First-principles data

Zn5S2SeTe2 (C2221) | MACE-MPA-0 (machine-learned potential) | G_VRH: 22.16 GPa | Hill-averaged Young's modulus: 58.23 GPa | max. Γ phonon freq. (computed cell): 270.4 cm⁻¹ | ΔE relative to the Imm2 configuration: -1.596 meV per atom